r²SCAN+U gives orthorhombic NiTeO3 in No. 62 a magnitude of the Ni spin magnetic moment with spin-orbit coupling of 1.70 μ_B.
r²SCAN+rVV10 predicts that tetragonal BaMnBiF in No. 129 has a magnitude of the Mn spin magnetic moment with spin-orbit coupling of 4.26 μ_B.
r²SCAN+U+rVV10 gives MnInPuCl6 in P-31c a magnitude of the Mn spin magnetic moment with spin-orbit coupling of 4.49 μ_B and a magnitude of the Pu spin magnetic moment with spin-orbit coupling of 4.55 μ_B.
r2SCAN predicts that tetragonal MnRhIr2 in No. 123 has a magnitude of the Mn spin magnetic moment with spin-orbit coupling of 3.52 μ_B.
r2SCAN gives Ti2CoPt9 in P4/mmm a magnitude of the Co spin magnetic moment with spin-orbit coupling of 2.39 μ_B.
r2SCAN gives UNi2 in P63/mmc a magnitude of the U spin magnetic moment with spin-orbit coupling of 1.34 μ_B.
r2SCAN gives orthorhombic Rh5Pt in No. 38 a magnitude of the Pt spin magnetic moment with spin-orbit coupling of 0.16 μ_B and a total spin magnetization with SOC of 1.37 μB per formula unit.
r2SCAN predicts that monoclinic Ni8Ir2Ga in No. 12 has a magnitude of the Ir spin magnetic moment with spin-orbit coupling of 0.44 μ_B and a total spin magnetization with SOC of 5.11 μB per formula unit.
r2SCAN gives cubic PuGe3 in No. 221 a magnitude of the Pu spin magnetic moment with spin-orbit coupling of 4.58 μ_B.
r2SCAN gives monoclinic TlCoZrS3 in No. 11 a magnitude of the Co spin magnetic moment with spin-orbit coupling of 1.75 μ_B.
r2SCAN gives tetragonal Sr2IrN2 in No. 139 a magnitude of the Ir spin magnetic moment with spin-orbit coupling of 0.20 μ_B.
r2SCAN predicts that Yb2Ge2O7 in Fd-3m has a magnitude of the Yb spin magnetic moment with spin-orbit coupling of 0.84 μ_B and a total spin magnetization with SOC of 1.84 μB per formula unit.
r2SCAN predicts that hexagonal PuNiAs in No. 194 has a magnitude of the Pu spin magnetic moment with spin-orbit coupling of 4.69 μ_B, a magnitude of the Ni spin magnetic moment with spin-orbit coupling of 0.26 μ_B and a total spin magnetization with SOC of 4.89 μB per formula unit.
r2SCAN gives orthorhombic CuNiPtS4 in No. 74 a magnitude of the Ni spin magnetic moment with spin-orbit coupling of 0.90 μ_B and a total spin magnetization with SOC of 1.00 μB per formula unit.
r2SCAN predicts that VNiIr2 in P4/mmm has a magnitude of the V spin magnetic moment with spin-orbit coupling of 0.36 μ_B, a magnitude of the Ni spin magnetic moment with spin-orbit coupling of 0.30 μ_B, a magnitude of the Ir spin magnetic moment with spin-orbit coupling of 0.18 μ_B and a total spin magnetization with SOC of 0.25 μB per formula unit.
r2SCAN predicts that rhombohedral Rb2Np3IrO12 in No. 166 has a magnitude of the Np spin magnetic moment with spin-orbit coupling of 0.93 μ_B, a magnitude of the Ir spin magnetic moment with spin-orbit coupling of 0.36 μ_B and a total spin magnetization with SOC of 0.16 μB per formula unit.
r²SCAN+U predicts that cubic GaUF6 in No. 225 has a magnitude of the U spin magnetic moment with spin-orbit coupling of 0.83 μ_B.
r2SCAN gives rhombohedral La21Cr8Sn7C12 in No. 160 a magnitude of the C spin magnetic moment with spin-orbit coupling of 0.13 μ_B and a total spin magnetization with SOC of 1.18 μB per formula unit.
r2SCAN predicts that orthorhombic CePt4P2 in No. 62 has a magnitude of the Ce spin magnetic moment with spin-orbit coupling of 0.84 μ_B.
r²SCAN+U predicts that monoclinic Na6Ni3MnSb2O12 in No. 3 has a magnitude of the Ni spin magnetic moment with spin-orbit coupling of 1.70 μ_B, a magnitude of the Mn spin magnetic moment with spin-orbit coupling of 4.24 μ_B and a total spin magnetization with SOC of 3.00 μB per formula unit.
r2SCAN predicts that AgBiVO5 in P-1 has a magnitude of the Ag spin magnetic moment with spin-orbit coupling of 0.41 μ_B.
r²SCAN+U predicts that trigonal NaPbVF6 in No. 163 has a magnitude of the V spin magnetic moment with spin-orbit coupling of 1.54 μ_B and a total spin magnetization with SOC of 2.00 μB per formula unit.
r2SCAN gives CrPd12Te3 in P4/mmm a magnitude of the Cr spin magnetic moment with spin-orbit coupling of 3.52 μ_B.
r2SCAN gives cubic PuRh3C in No. 221 a magnitude of the Pu spin magnetic moment with spin-orbit coupling of 4.45 μ_B and a total spin magnetization with SOC of 4.68 μB per formula unit.